{"compound": "Cs3RbCu2P2", "space_group": "Pm", "system": "-2.4% biaxial strain in the (100) plane", "method": "LDA", "computed band gap Eg [eV]": 0.90}
{"compound": "ZnMgK₂STe₂", "space_group": "Cm", "system": "lattice fixed to that of K₂ZnCdSTe₂", "method": "DD-r2SCANH", "computed band gap Eg [eV]": 3.74}
{"compound": "Pb₃SnF₄Br₄", "space_group": "Cm", "system": "uniaxial strain ε = +1.6% along [010]", "method": "rev-vdW-DF2", "computed band gap Eg [eV]": 2.49}
{"compound": "GaRh₂B₂", "space_group": "I4/mmm", "method": "HISS+SOC", "computed band gap Eg [eV]": 0.00}
{"compound": "RhV", "space_group": "Pmma", "method": "HSE", "computed band gap Eg [eV]": 0.00}
{"compound": "VHfC", "space_group": "Pmn2₁", "method": "HSE03", "computed band gap Eg [eV]": 0.00}
{"compound": "Cd₂PbSrO₂S₂", "space_group": "P3m1", "system": "lattice fixed to that of SrPbZn₂O₂S₂", "method": "rev-vdW-DF2", "computed band gap Eg [eV]": 1.66}
{"compound": "Zn₃BaSi", "space_group": "R3m", "method": "HSE", "computed band gap Eg [eV]": 0.00}